First-principles data

When monoclinic β-Ga2O3 (C2/m) with 2.5% of the Ga atoms replaced by Nb (9.5×10²⁰ cm⁻³) (periodic array of neutral dopants, site beside 6 O, at the undoped r2SCAN lattice, site symmetry m, no spin-orbit coupling) is calculated with DFT-r2SCAN (remark: not checked against measurements; dopant states pin the Fermi level, so the carrier count is an estimate), the change in VBM energy due to doping, with the host atom cores as reference is -0.041 eV, the unfolded spectral weight of the valence band maximum is 97 %, the percentage contribution of niobium to the valence band maximum (VBM) is 0.0 %, the valence-band-edge spin splitting ΔEv (minority − majority) is 0.001 eV, the shift of the conduction band minimum on doping, referenced to the host atomic cores is 0.055 eV and the remaining spectral weight at the bottom of the conduction band is 85 %.
When R3m-phase InGaZnO4 doped on the Zn site at Ca/(Ca + Zn) = 11.1 at.% (1.4×10²¹ Ca atoms/cm³) (crystal with Ga and Zn in separate layers, periodic array of neutral dopants, at the undoped r2SCAN lattice, no spin-orbit coupling) is calculated with HSE06 on r2SCAN geometries (remark: not checked against measurements), the change in VBM energy due to doping, with the host atom cores as reference is -0.082 eV, the unfolded spectral weight of the valence band maximum is 88 %, the percentage contribution of calcium to the valence band maximum (VBM) is 0.6 %, the shift of the conduction band minimum on doping, referenced to the host atomic cores is 0.070 eV, the remaining spectral weight at the bottom of the conduction band is 97 % and the proportion of the CBM wavefunction residing on Ca is 0.4 %.
We ran HSE06 on r2SCAN geometries on ZnO (P63mc) with Mg on 2.78% of the Zn sites (1.2×10²¹ cm⁻³) (periodic array of neutral dopants, at the undoped r2SCAN lattice, no spin-orbit coupling) (remark: not checked against measurements) and found that its change in VBM energy due to doping, with the host atom cores as reference is -0.025 eV, its unfolded spectral weight of the valence band maximum is 98 %, its percentage contribution of magnesium to the valence band maximum (VBM) is 0.1 %, its shift of the conduction band minimum on doping, referenced to the host atomic cores is 0.037 eV, its remaining spectral weight at the bottom of the conduction band is 100 % and its proportion of the CBM wavefunction residing on Mg is 0.6 %.
When the F-43m GaAs host with carbon incorporated at 1.56% of the gallium lattice positions (3.4×10²⁰ cm⁻³) (periodic array of neutral dopants, at the undoped r2SCAN lattice, no spin-orbit coupling) is calculated with DFT-r2SCAN (remark: not checked against measurements; its carriers are neither clearly free nor bound), the change in VBM energy due to doping, with the host atom cores as reference is -0.013 eV, the unfolded spectral weight of the valence band maximum is 98 % and the percentage contribution of carbon to the valence band maximum (VBM) is 0.2 %.
When R3m-phase InGaZnO4 doped on the In site at Ti/(Ti + In) = 11.1 at.% (1.4×10²¹ Ti atoms/cm³) (crystal with Ga and Zn in separate layers, periodic array of neutral dopants, at the undoped r2SCAN lattice, no spin-orbit coupling) is calculated with TASK on r2SCAN geometries (remark: not checked against measurements; dopant states pin the Fermi level, so the carrier count is an estimate), the change in VBM energy due to doping, with the host atom cores as reference is 0.005 eV, the unfolded spectral weight of the valence band maximum is 99 %, the percentage contribution of titanium to the valence band maximum (VBM) is 0.0 %, the valence-band-edge spin splitting ΔEv (minority − majority) is 0.000 eV, the shift of the conduction band minimum on doping, referenced to the host atomic cores is 0.098 eV and the remaining spectral weight at the bottom of the conduction band is 94 %.
We ran TASK on r2SCAN geometries on the F-43m GaAs host with nitrogen incorporated at 3.12% of the arsenic lattice positions (6.9×10²⁰ cm⁻³) (periodic array of neutral dopants, at the undoped r2SCAN lattice, no spin-orbit coupling) (remark: not checked against measurements) and found that its change in VBM energy due to doping, with the host atom cores as reference is -0.034 eV, its unfolded spectral weight of the valence band maximum is 95 %, its percentage contribution of nitrogen to the valence band maximum (VBM) is 1.3 %, its shift of the conduction band minimum on doping, referenced to the host atomic cores is -0.666 eV, its remaining spectral weight at the bottom of the conduction band is 52 % and its proportion of the CBM wavefunction residing on N is 5.9 %.
When R3m-phase InGaZnO4 doped on the Ga site at Ti/(Ti + Ga) = 25 at.% (3.1×10²¹ Ti atoms/cm³) (crystal with Ga and Zn in separate layers, periodic array of neutral dopants, at the undoped r2SCAN lattice, no spin-orbit coupling) is calculated with LAK on r2SCAN geometries (remark: not checked against measurements; dopant states pin the Fermi level, so the carrier count is an estimate), the change in VBM energy due to doping, with the host atom cores as reference is -0.122 eV, the unfolded spectral weight of the valence band maximum is 97 %, the percentage contribution of titanium to the valence band maximum (VBM) is 1.0 %, the valence-band-edge spin splitting ΔEv (minority − majority) is 0.006 eV, the shift of the conduction band minimum on doping, referenced to the host atomic cores is 0.198 eV and the remaining spectral weight at the bottom of the conduction band is 94 %.
We ran DFT-r2SCAN on c-Ge (Fd-3m) at a substitutional Te doping level of 6.8×10²⁰ cm⁻³ (atomic fraction 1.56%) (periodic array of neutral dopants, at the undoped r2SCAN lattice, no spin-orbit coupling, conduction band edge taken at L) (remark: not checked against measurements) and found that its change in VBM energy due to doping, with the host atom cores as reference is -0.107 eV, its unfolded spectral weight of the valence band maximum is 97 %, its percentage contribution of tellurium to the valence band maximum (VBM) is 2.6 %, its shift of the conduction band minimum on doping, referenced to the host atomic cores is -0.116 eV, its remaining spectral weight at the bottom of the conduction band is 93 % and its proportion of the CBM wavefunction residing on Te is 2.6 %.
When 3C-SiC (F-43m) with B on 6.25% of the C sites (3.0×10²¹ cm⁻³) (periodic array of neutral dopants, at the undoped r2SCAN lattice, no spin-orbit coupling) is calculated with LAK on r2SCAN geometries (remark: not checked against measurements), the change in VBM energy due to doping, with the host atom cores as reference is 0.475 eV, the unfolded spectral weight of the valence band maximum is 74 %, the percentage contribution of boron to the valence band maximum (VBM) is 17 %, the shift of the conduction band minimum on doping, referenced to the host atomic cores is 0.129 eV, the remaining spectral weight at the bottom of the conduction band is 99 % and the proportion of the CBM wavefunction residing on B is 1.8 %.
When 2H-WS2 (P63/mmc) with P on 1% of the S sites (3.7×10²⁰ cm⁻³) (bulk layered crystal, periodic array of neutral dopants, at the undoped r2SCAN+rVV10 lattice, no spin-orbit coupling) is calculated with TASK on r2SCAN+rVV10 geometries (remark: not checked against measurements), the change in VBM energy due to doping, with the host atom cores as reference is 0.059 eV, the unfolded spectral weight of the valence band maximum is 96 %, the percentage contribution of phosphorus to the valence band maximum (VBM) is 2.0 %, the shift of the conduction band minimum on doping, referenced to the host atomic cores is 0.013 eV, the remaining spectral weight at the bottom of the conduction band is 98 % and the proportion of the CBM wavefunction residing on P is 0.1 %.
When Ge-doped 3C-SiC (F-43m) with 6.25% of the C sites substituted (3.0×10²¹ cm⁻³) (periodic array of neutral dopants, at the undoped r2SCAN lattice, no spin-orbit coupling) is calculated with LAK on r2SCAN geometries (remark: not checked against measurements), the change in VBM energy due to doping, with the host atom cores as reference is 0.702 eV, the unfolded spectral weight of the valence band maximum is 55 % and the percentage contribution of germanium to the valence band maximum (VBM) is 24 %.
We ran DFT-r2SCAN on Zn-site-doped ZnO (P63mc, [Mg]/([Mg]+[Zn]) = 6.25%, N_Mg = 2.6×10²¹ cm⁻³) (periodic array of neutral dopants, at the undoped r2SCAN lattice, no spin-orbit coupling) (remark: not checked against measurements) and found that its change in VBM energy due to doping, with the host atom cores as reference is -0.053 eV, its unfolded spectral weight of the valence band maximum is 94 %, its percentage contribution of magnesium to the valence band maximum (VBM) is 0.1 %, its shift of the conduction band minimum on doping, referenced to the host atomic cores is 0.087 eV, its remaining spectral weight at the bottom of the conduction band is 99 % and its proportion of the CBM wavefunction residing on Mg is 1.2 %.
We ran LAK on r2SCAN geometries on hexagonal ZnO (P63mc) in which Sn substitutes for 1.39% of the Zn (dopant concentration 5.9×10²⁰ cm⁻³) (periodic array of neutral dopants, at the undoped r2SCAN lattice, no spin-orbit coupling) (remark: not checked against measurements; its carriers are neither clearly free nor bound) and found that its change in VBM energy due to doping, with the host atom cores as reference is -0.015 eV, its unfolded spectral weight of the valence band maximum is 98 % and its percentage contribution of tin to the valence band maximum (VBM) is 0.0 %.
We ran HSE06 on r2SCAN geometries on Si3Ge (P-4m2) with Bi on 12.5% of the Ge sites (1.5×10²¹ cm⁻³) (ordered alloy, periodic array of neutral dopants, at the undoped r2SCAN lattice, no spin-orbit coupling) (remark: not checked against measurements) and found that its change in VBM energy due to doping, with the host atom cores as reference is -0.043 eV, its unfolded spectral weight of the valence band maximum is 98 %, its percentage contribution of bismuth to the valence band maximum (VBM) is 6.0 %, its shift of the conduction band minimum on doping, referenced to the host atomic cores is -0.449 eV, its remaining spectral weight at the bottom of the conduction band is 83 % and its proportion of the CBM wavefunction residing on Bi is 13 %.
We ran HSE06 on r2SCAN geometries on crystalline SiGe (F-43m) containing 6.25 Sb_Ge impurities per hundred Ge sites (1.5×10²¹ cm⁻³) (ordered alloy, periodic array of neutral dopants, at the undoped r2SCAN lattice, no spin-orbit coupling) (remark: not checked against measurements) and found that its change in VBM energy due to doping, with the host atom cores as reference is -0.081 eV, its unfolded spectral weight of the valence band maximum is 99 %, its percentage contribution of antimony to the valence band maximum (VBM) is 5.0 %, its shift of the conduction band minimum on doping, referenced to the host atomic cores is -0.140 eV, its remaining spectral weight at the bottom of the conduction band is 97 % and its proportion of the CBM wavefunction residing on Sb is 7.9 %.
We ran TASK on r2SCAN geometries on Zn-site-doped InGaZnO4 (R3m, Zr/(Zr + Zn) = 6.25 at.%, N_Zr = 7.7×10²⁰ cm⁻³) (crystal with Ga and Zn in separate layers, periodic array of neutral dopants, at the undoped r2SCAN lattice, no spin-orbit coupling) (remark: not checked against measurements) and found that its change in VBM energy due to doping, with the host atom cores as reference is -0.086 eV, its unfolded spectral weight of the valence band maximum is 80 %, its percentage contribution of zirconium to the valence band maximum (VBM) is 0.1 %, its shift of the conduction band minimum on doping, referenced to the host atomic cores is -0.082 eV, its remaining spectral weight at the bottom of the conduction band is 99 % and its proportion of the CBM wavefunction residing on Zr is 0.4 %.
When Sb-doped 4H-SiC (P6₃mc, 1.56% of Si sites substituted, 7.6×10²⁰ cm⁻³) (periodic array of neutral dopants, site beside 4 C (hexagonal), at the undoped r2SCAN lattice, site symmetry 3m, no spin-orbit coupling) is calculated with LAK on r2SCAN geometries (remark: not checked against measurements; another form is close in energy, and other methods may prefer it), the change in VBM energy due to doping, with the host atom cores as reference is -0.028 eV, the unfolded spectral weight of the valence band maximum is 99 %, the percentage contribution of antimony to the valence band maximum (VBM) is 0.5 %, the shift of the conduction band minimum on doping, referenced to the host atomic cores is -0.074 eV, the remaining spectral weight at the bottom of the conduction band is 96 % and the proportion of the CBM wavefunction residing on Sb is 6.5 %.
When hexagonal 2H-WS2 (P63/mmc) with S sites 2.08% occupied by N (7.7×10²⁰ dopants/cm³) (bulk layered crystal, periodic array of neutral dopants, at the undoped r2SCAN+rVV10 lattice, no spin-orbit coupling) is calculated with LAK on r2SCAN+rVV10 geometries (remark: not checked against measurements), the change in VBM energy due to doping, with the host atom cores as reference is 0.174 eV, the unfolded spectral weight of the valence band maximum is 83 %, the percentage contribution of nitrogen to the valence band maximum (VBM) is 4.7 %, the shift of the conduction band minimum on doping, referenced to the host atomic cores is 0.065 eV, the remaining spectral weight at the bottom of the conduction band is 94 % and the proportion of the CBM wavefunction residing on N is 0.3 %.
We ran LAK on r2SCAN geometries on Te-doped 3C-SiC (F-43m) with 6.25% of the C sites substituted (3.0×10²¹ cm⁻³) (periodic array of neutral dopants, at the undoped r2SCAN lattice, no spin-orbit coupling) (remark: not checked against measurements) and found that its change in VBM energy due to doping, with the host atom cores as reference is 0.211 eV, its unfolded spectral weight of the valence band maximum is 76 %, its percentage contribution of tellurium to the valence band maximum (VBM) is 21 %, its shift of the conduction band minimum on doping, referenced to the host atomic cores is -0.513 eV, its remaining spectral weight at the bottom of the conduction band is 96 % and its proportion of the CBM wavefunction residing on Te is 7.5 %.
We ran TASK on r2SCAN geometries on β-Ga2O3:Sc (C2/m) with [Sc] = 1.6×10²¹ cm⁻³ (4.17% of the Ga sites) (periodic array of neutral dopants, site beside 6 O, at the undoped r2SCAN lattice, site symmetry m, no spin-orbit coupling) (remark: not checked against measurements) and found that its change in VBM energy due to doping, with the host atom cores as reference is -0.021 eV, its unfolded spectral weight of the valence band maximum is 99 %, its percentage contribution of scandium to the valence band maximum (VBM) is 0.1 %, its shift of the conduction band minimum on doping, referenced to the host atomic cores is 0.141 eV, its remaining spectral weight at the bottom of the conduction band is 96 % and its proportion of the CBM wavefunction residing on Sc is 0.5 %.
When c-Si (Fd-3m) at a substitutional Te doping level of 9.2×10²⁰ cm⁻³ (atomic fraction 1.85%) (periodic array of neutral dopants, at the undoped r2SCAN lattice, no spin-orbit coupling) is calculated with HSE06 on r2SCAN geometries (remark: not checked against measurements), the change in VBM energy due to doping, with the host atom cores as reference is -0.098 eV, the unfolded spectral weight of the valence band maximum is 97 %, the percentage contribution of tellurium to the valence band maximum (VBM) is 3.2 %, the shift of the conduction band minimum on doping, referenced to the host atomic cores is -0.206 eV, the remaining spectral weight at the bottom of the conduction band is 83 % and the proportion of the CBM wavefunction residing on Te is 8.3 %.
We ran DFT-r2SCAN on Al-doped 4H-SiC (P6₃mc, 3.0×10²¹ cm⁻³, 6.25% of C sites substituted) (periodic array of neutral dopants, site beside 4 Si (hexagonal), at the undoped r2SCAN lattice, site symmetry 3m, no spin-orbit coupling) (remark: not checked against measurements; another form is close in energy, and other methods may prefer it) and found that its change in VBM energy due to doping, with the host atom cores as reference is -0.275 eV, its unfolded spectral weight of the valence band maximum is 70 %, its percentage contribution of aluminum to the valence band maximum (VBM) is 0.3 % and its valence-band-edge spin splitting ΔEv (minority − majority) is 0.002 eV.
We ran DFT-r2SCAN on monoclinic β-Ga2O3 (C2/m) with 1.67% of the Ga atoms replaced by Zr (6.3×10²⁰ cm⁻³) (periodic array of neutral dopants, site beside 6 O, at the undoped r2SCAN lattice, no spin-orbit coupling) (remark: not checked against measurements) and found that its change in VBM energy due to doping, with the host atom cores as reference is -0.027 eV, its unfolded spectral weight of the valence band maximum is 97 %, its percentage contribution of zirconium to the valence band maximum (VBM) is 0.0 %, its shift of the conduction band minimum on doping, referenced to the host atomic cores is 0.025 eV, its remaining spectral weight at the bottom of the conduction band is 98 % and its proportion of the CBM wavefunction residing on Zr is 0.4 %.
We ran LAK on r2SCAN geometries on β-Ga2O3 (C2/m) with Sn on 1.67% of the Ga sites (6.3×10²⁰ cm⁻³) (periodic array of neutral dopants, site beside 6 O, at the undoped r2SCAN lattice, site symmetry m, no spin-orbit coupling) (remark: not checked against measurements) and found that its change in VBM energy due to doping, with the host atom cores as reference is -0.026 eV, its unfolded spectral weight of the valence band maximum is 98 %, its percentage contribution of tin to the valence band maximum (VBM) is 0.0 %, its shift of the conduction band minimum on doping, referenced to the host atomic cores is -0.063 eV, its remaining spectral weight at the bottom of the conduction band is 99 % and its proportion of the CBM wavefunction residing on Sn is 2.4 %.